With transition-state theory on optB88-vdW//r²SCAN+rVV10, we obtain for the reaction MoH(C5H5)2* + H2 → MoH2(C5H5)2* + H* (with that H on an atom that held the fragment) on amorphous SiO2 with 4.1 OH per nm², carrying the product of O-H* + MoCp2H2 → O-MoH(C5H5)2* + H2 (1.45 nm² cell, gas at 10 Pa) (remark: not checked against measurements; a by-product's leaving isn't counted; a product has no bond to the surface, and might desorb; an approximate top, which may be no true saddle; one patch of a glass that a learned potential made; other bonds change too; the precursor's own reaction is doubtful; the product can fall back, so it assumes a further step that takes 1 s; the slab has a lower form) a log10 of the net turnover frequency in s⁻¹ at 150 °C, neglecting competing reactions of -10.5, a log10 of the net turnover frequency in s⁻¹ at 250 °C, neglecting competing reactions of -10.4, a log10 of the net turnover frequency in s⁻¹ at 350 °C, neglecting competing reactions of -10.5 and a log10 of the net turnover frequency in s⁻¹ at 450 °C, neglecting competing reactions of -10.5. Calculations on the reaction RuO4 → RuO4* (in which the surface's Si-N bond parts) at a full inhibitor layer of butylamine (bound by BuNH2 → C4H11N*; 1.7 per nm²) on amorphous Si3N4 surface with 4.3 NH2 nm⁻² and 4.3 NH nm⁻² (1.16 nm² cell, gas at 10 Pa) with transition-state theory on rev-vdW-DF2//r²SCAN+rVV10 (remark: not checked against measurements; from a constrained structure, not a true saddle; its edge-sharing tetrahedra may be unusually reactive; one patch of a glass that a learned potential made; the adsorbed precursor is ionized, so this holds only at about one per cell; the final products' energy is unknown; the slab has a lower form; with estimated vibrations) yield a log10 of the net turnover frequency in s⁻¹ at 150 °C, neglecting competing reactions of -38.1, a log10 of the net turnover frequency in s⁻¹ at 250 °C, neglecting competing reactions of -30.1 and a log10 of the net turnover frequency in s⁻¹ at 350 °C, neglecting competing reactions of -25.1.